- Hf1 S1 Se1 in P3m1, Zr-on-Hf substitution (Zr_Hf) (site 4 of 5), 1 out of 15: PBE+D3(BJ) a 3.656 Å, c lattice constant 29.61 Å, average nearest-neighbor distance at the 6-coordinate dopant site 2.672 Å, per-atom volume change ΔV/V0 0.053 %